DFT results

r²SCAN+SOC gives Mo1 V6 W5 [C2/m] a density of states within about 0.4 eV of the Fermi energy of 0.887 states/eV per atom.
HSE03 predicts that neutral Te on the Y site in Te2 Y1 [P4/nmm] (cell size N_atoms = 24) (remark: doubtful: the cell's symmetry or starting geometry may have kept it from a lower structure) has a density of states within about 0.4 eV of the Fermi energy of 0.296 states/eV per atom.
OFR2 gives neutral Sc on the Pd site in Ga5 Pd1 Sc1 [P4/mmm] (cell size N_atoms = 28) a density of states within about 0.4 eV of the Fermi energy of 0.373 states/eV per atom.
DFT-r2SCAN gives neutral Ru on the Ir site (site 2 of 2) in Ir3 O8 Ru1 [Immm] (cell size N_atoms = 24) a density of states within about 0.4 eV of the Fermi energy of 0.467 states/eV per atom.
HSE03 gives SrAgIn2 [Cmcm] a density of states within about 0.4 eV of the Fermi energy of 0.334 states/eV per atom.
r²SCAN+rVV10 gives Al6 C5 N1 Ti12 [P-31m] a density of states within about 0.4 eV of the Fermi energy of 0.380 states/eV per atom.
r²SCAN+rVV10 gives a neutral vacancy on the Ni sublattice (site 3 of 3) in Bi1 In2 Ni8 [P4/mmm] (cell size N_atoms = 44) a density of states within about 0.4 eV of the Fermi energy of 0.919 states/eV per atom.
DFT (LDA) gives a neutral Ti vacancy (5-fold site) in Ti5As3 [P63/mcm] (32-atom cell) a density of states within about 0.4 eV of the Fermi energy of 0.833 states/eV per atom.
TM gives neutral Mn on the Sr site (site 3 of 3) in Fe1 Mn2 O9 Sr3 [P3m1] (cell size N_atoms = 45) a density of states within about 0.4 eV of the Fermi energy of 0.145 states/eV per atom, a spin polarisation near the Fermi level of 70.29 %, a net magnetic moment of the simulation cell (spin only) of 17 μ_B and a highest spin magnetic moment among all atomic sites of 3.543 μ_B.
LDA+SOC predicts that Rh substituting for Pt in Pt2Si3 [P63/mmc] (25% Rh) has a density of states within about 0.4 eV of the Fermi energy of 0.275 states/eV per atom.
DFT-HSE06 gives Au at the Pd position in Ni4 Pd1 Ti1 [F-43m] (1 in every 4 substituted) a density of states within about 0.4 eV of the Fermi energy of 0.486 states/eV per atom.
vdW-DF-cx predicts that C4 Hf1 Nb1 Ta1 W1 [Cm] has a density of states within about 0.4 eV of the Fermi energy of 0.316 states/eV per atom and an excess enthalpy over a mechanical mixture of Cm HfNb2WC4 and Cm HfTa2WC4 of -1.409 meV/atom.
DFT-r2SCAN predicts that F substituting for O in Ti4Ni2O [Fd-3m] (1 in 4) has a density of states within about 0.4 eV of the Fermi energy of 0.720 states/eV per atom, a spin polarisation near the Fermi level of 24.86 %, a net magnetic moment of the simulation cell (spin only) of 12.95 μ_B and a highest spin magnetic moment among all atomic sites of 0.538 μ_B.
DFT-PBEsol predicts that V substituting for Zr in ZrTi2NiSi4 [Pm] (1 in 4) (remark: doubtful: the average over energy may be far from the value at the Fermi level itself, and can even change the other way) has a density of states within about 0.4 eV of the Fermi energy of 0.557 states/eV per atom.
DFT-r2SCAN predicts that La at the Hf position (13-fold site) in Hf5 Te4 [I4/m] (with 6.67% lanthanum) has a density of states within about 0.4 eV of the Fermi energy of 0.604 states/eV per atom.
DFT-PBEsol gives a neutral Sr vacancy in SrMg2Sn4 [P-1] (28-atom cell) a density of states within about 0.4 eV of the Fermi energy of 0.386 states/eV per atom.